a substrate-free HfO2 film 5 cation layers thick, cut parallel to the (110) plane of the cubic Fm-3m crystal (clean surface, symmetry-constrained) was studied in r2SCAN+rVV10 (remark: not checked against measurements; keeps its phase only while its symmetry is held), where its effective coordination number in cation layer 1 from the surface, averaged over both faces equals 5.8, its effective coordination number in cation layer 2 from the surface, averaged over both faces equals 7.8 and its effective coordination number in cation layer 3 from the surface, averaged over both faces equals 8.0.